DFT results

[r²SCAN+rVV10] WO2Cl2 adsorbed on hydroxylated α-Al2O3(0001), with 15.3 bridging OH per nm², coverage 0.73 per nm², intact (remark: not checked against measurements; a bond of the surface opens): adsorption energy (negative if bound) = -1.22 eV
[rev-vdW-DF2] SiF2/CoSi2(111), clean surface, Si-Co-Si trilayer termination, molecular adsorption, coverage 0.91 nm⁻² (remark: not checked against measurements): adsorption energy (negative if bound) = -2.21 eV
[r²SCAN+rVV10] amorphous HfO2 bearing 6.7 OH per nm², with adsorbed CH3, molecular adsorption, coverage 0.84 nm⁻² (remark: not checked against measurements; one small patch, and a learned potential made the glass): adsorption energy (negative if bound) = -0.22 eV
[ωB97M-V//r²SCAN+rVV10] H2S adsorbed on Si(111), with one OH on each top Si atom, coverage 0.87 per nm², intact (remark: not checked against measurements; an idealized termination): adsorption energy (negative if bound) = -0.37 eV
[RPBE-D3//r²SCAN+rVV10] MoCl5 on non-crystalline SiO2 with 2.1 O–SiMe3 and 2.1 OH per nm², molecular adsorption, coverage 0.69 nm⁻² (remark: not checked against measurements; distant slab atoms move, so it may depend on the cell's size; one small patch, and a learned potential made the glass; the surface is metastable, as it has a lower form): adsorption energy (negative if bound) = -0.57 eV
[vdW-DF2] N2O on Mo(110) bearing a (2×1) half layer of O at threefold sites, molecular adsorption, coverage 0.89 nm⁻² (remark: not checked against measurements; at best metastable, as a reacted form is lower in r2SCAN+rVV10): adsorption energy (negative if bound) = -0.28 eV
[r²SCAN+rVV10] SiHMe3 adsorbed on Ir(111), with a quarter layer of O in fcc hollows (2×2), molecular adsorption, coverage 0.98 nm⁻² (remark: not checked against measurements; at best metastable, as a reacted form is lower in r2SCAN+rVV10): adsorption energy (negative if bound) = -1.48 eV
[RPBE-D3//r²SCAN+rVV10] GaMe3 adsorbed on GaN(0001), with NH2 on three in four of the top Ga atoms and NH3 on the rest, coverage 0.95 per nm², intact (remark: not checked against measurements; the slab has an unscreened polarization field): adsorption energy (negative if bound) = -0.68 eV
[optB88-vdW//rev-vdW-DF2] Ru(cymene)(tmm) adsorbed on Ru(0001) precovered with 10.1 H per nm², 1.59 nm² cell, cymene: p-cymene, tmm: trimethylenemethane (remark: the same calculation in rev-vdW-DF2 missed its lab check on clean surfaces; the search may have missed a lower arrangement of the layer): adsorption energy E_ads (negative = bound) = -1.24 eV, adsorption energy relative to that on the clean surface (positive = destabilized) = 0.49 eV
[rev-vdW-DF2] CH3CHCH2(ads) on NiAl(110) with Al/Ni termination (remark: this method missed its lab check): adsorption energy E_ads (negative = bound) = -0.42 eV, E_form using CH4 gas and H2 gas as references = 2.42 eV
[RPA@PBEsol//r²SCAN+rVV10] AlMe2Cl adsorbed on TiN(111), with a full layer of O in the places of the next N, and H on one O in three, molecular adsorption, coverage 1.08 nm⁻² (remark: not checked against measurements; an idealized termination; counts from the monomer, though the vapour can be largely dimers): adsorption energy (negative if bound) = -1.71 eV
[rev-vdW-DF2//r²SCAN+rVV10] SiMe4 adsorbed on β-Si3N4(0001) with 6.0 F and 6.0 NH per nm², molecular adsorption, coverage 0.67 nm⁻² (remark: not checked against measurements): adsorption energy (negative if bound) = -0.31 eV
[rev-vdW-DF2//r²SCAN+rVV10] atomic F adsorbed on AlN(0001), with three F for every four top Al atoms, areal density of adsorbates: 1.00 nm⁻² (remark: not checked against measurements; the slab has an unscreened polarization field; a bond of the surface opens): adsorption energy (negative if bound) = -3.06 eV, E_ads (vs. ½ F2) = -1.89 eV
[rev-vdW-DF2] Al(CH3CH(CH2)CH3)3 adsorbed on Al-terminated θ-CuAl2(001) precovered with 1.6 acac per nm², 1.83 nm² cell, acac: acetylacetonate (remark: this method missed its lab check on clean surfaces): adsorption energy E_ads (negative = bound) = -0.94 eV
[rev-vdW-DF2//r²SCAN+rVV10] AlMeCl2 adsorbed on hydroxylated anatase TiO2(001), with 4.7 terminal OH per nm², molecular adsorption, coverage 0.78 nm⁻² (remark: not checked against measurements; the real surface's reconstruction is left out; counts from the monomer, though the vapour can be largely dimers): adsorption energy (negative if bound) = -1.69 eV
[HSE06-D3//r²SCAN+rVV10] EtSH adsorbed on fluorinated wurtzite ZnO(10-10), with 11.9 F per nm², molecular adsorption, coverage 0.75 nm⁻² (remark: not checked against measurements; the surface is metastable, as it has a lower form; a bond of the surface opens): adsorption energy (negative if bound) = -1.10 eV